Computed values

At the HSE06 level, AgZn2AlSe4 [I-4] shows a volume of 23.9 Å^3/atom.

At the r²SCAN level, chalcopyrite-type CuPN2 shows a volume of 9.5 Å^3/atom.